DFT results

C₁₈H₁₃NO₄ (P-1, no. 2) / r2SCAN + spin-orbit coupling / VB spin splitting 0.00 meV / linear-in-k valence-band spin-splitting parameter 0.00 eV Å / magnitude of the conduction-band spin splitting 0.00 meV / linear spin-splitting coefficient of the conduction band 0.00 eV Å
SiSeS (Cmmm) / r2SCAN + spin-orbit coupling / VB spin splitting 0.00 meV / linear-in-k valence-band spin-splitting parameter 0.00 eV Å / magnitude of the conduction-band spin splitting 0.00 meV / linear spin-splitting coefficient of the conduction band 0.00 eV Å
AlO₈RbS₂ (P-3m1, no. 164) / r2SCAN + spin-orbit coupling / VB spin splitting 0.00 meV / linear-in-k valence-band spin-splitting parameter 0.00 eV Å / magnitude of the conduction-band spin splitting 0.00 meV / linear spin-splitting coefficient of the conduction band 0.00 eV Å
Zr6AsCl15 (Im-3m) / r2SCAN + spin-orbit coupling / VB spin splitting 0.00 meV / linear-in-k valence-band spin-splitting parameter 0.00 eV Å / magnitude of the conduction-band spin splitting 0.00 meV / linear spin-splitting coefficient of the conduction band 0.00 eV Å